Computed values

orthorhombic MnIrB4 [Pmm2, orthorhombic] was studied in PBE (remark: without LO-TO splitting), where its highest zone-center phonon frequency equals 892 cm⁻¹.

orthorhombic FeCoN [Pmn21, orthorhombic] was studied in PET-OMat-S (machine-learned potential) (remark: without LO-TO splitting), where its highest zone-center phonon frequency equals 561 cm⁻¹.

Within PBE, CdZn3S2Se2 [P3m1] (remark: without LO-TO splitting) is found to have a highest zone-center phonon frequency of 304 cm⁻¹.

Within LDA, orthorhombic MgSn3O4 [Pmm2, orthorhombic] (remark: without LO-TO splitting) is found to have a highest zone-center phonon frequency of 616 cm⁻¹.

In2CS [P3m1] was studied in PET-MAD-S 1.6 (machine-learned potential) (remark: without LO-TO splitting), where its highest zone-center phonon frequency equals 550 cm⁻¹.

Within PET-OMAD-S+D3(BJ) (machine-learned potential), Ga3Te2Se [C2/m] (remark: without LO-TO splitting) is found to have a highest zone-center phonon frequency of 288 cm⁻¹.

trigonal HfTi2N3 [P-3m1, trigonal] was studied in MACE-MPA-0 (machine-learned potential) (remark: without LO-TO splitting), where its highest zone-center phonon frequency equals 510 cm⁻¹.

hexagonal TaNbN2 [P-6m2, hexagonal] was studied in SevenNet-0 (machine-learned potential) (remark: without LO-TO splitting), where its highest zone-center phonon frequency equals 603 cm⁻¹.

YVAs4 [Pmn21] was studied in PET-OMat-S (machine-learned potential) (remark: without LO-TO splitting), where its highest zone-center phonon frequency equals 257 cm⁻¹.

Within PBE, tetragonal WGeSi [I4mm, tetragonal] (remark: without LO-TO splitting) is found to have a highest zone-center phonon frequency of 360 cm⁻¹.

Within PBE+D3(BJ), Ga2TeSe [P-3m1] (remark: without LO-TO splitting) is found to have a highest zone-center phonon frequency of 289 cm⁻¹.

orthorhombic Cs3BrI2 [Cmmm, orthorhombic] was studied in PBEsol (remark: without LO-TO splitting), where its highest zone-center phonon frequency equals 73 cm⁻¹.

Within PBEsol, GaBP2 [P3m1] (remark: without LO-TO splitting) is found to have a highest zone-center phonon frequency of 707 cm⁻¹.

tetragonal BaFe2PAs [I4mm, tetragonal] was studied in SevenNet-l3i5 (machine-learned potential) (remark: without LO-TO splitting), where its highest zone-center phonon frequency equals 402 cm⁻¹.

hexagonal Au2AgSn [P-6m2, hexagonal] was studied in LDA (remark: without LO-TO splitting), where its highest zone-center phonon frequency equals 180 cm⁻¹.

monoclinic Zr2O2STe [P21, monoclinic] was studied in LDA (remark: without LO-TO splitting), where its highest zone-center phonon frequency equals 526 cm⁻¹.

rhombohedral LiAlS2 [R3m, rhombohedral] was studied in PET-OMAD-S (machine-learned potential) (remark: without LO-TO splitting), where its highest zone-center phonon frequency equals 560 cm⁻¹.

monoclinic Bi4Sb2Te9 [C2/m, monoclinic] was studied in PET-MAD-S 1.6+D3(BJ) (machine-learned potential) (remark: without LO-TO splitting), where its highest zone-center phonon frequency equals 162 cm⁻¹.

ZrWC [P3m1] was studied in PBE (remark: without LO-TO splitting), where its highest zone-center phonon frequency equals 608 cm⁻¹.

tetragonal ThCo2As2 [P4/nmm, tetragonal] was studied in MACE-MPA-0 (machine-learned potential) (remark: without LO-TO splitting), where its highest zone-center phonon frequency equals 254 cm⁻¹.

Within PBE, tetragonal PbSn4Se5 [I4/mmm, tetragonal] (remark: without LO-TO splitting) is found to have a highest zone-center phonon frequency of 138 cm⁻¹.

Within PET-OMat-S (machine-learned potential), Pd2Co3NiO6 [C2/m] (remark: without LO-TO splitting) is found to have a highest zone-center phonon frequency of 691 cm⁻¹.

Within MEAM (force field), monoclinic Co3Ni2 [C2/m, monoclinic] (remark: without LO-TO splitting) is found to have a highest zone-center phonon frequency of 307 cm⁻¹.

Within MACE-MPA-0 (machine-learned potential), tetragonal ZrNb2CN2 [I4/mmm, tetragonal] (remark: without LO-TO splitting) is found to have a highest zone-center phonon frequency of 543 cm⁻¹.